| Crystal | Symmetry | Method | Remark | Energy relative to the composition-weighted average of Au₇In₂Ga₂ and Au₇Cd₂Ga₂ in their C2/m forms [meV atom⁻¹] |
|---|---|---|---|---|
| Au7CdInGa2 | C2 | SevenNet-0 (machine-learned potential) | doubtful: the cell and its end members may not have kept one structure | -1.802 |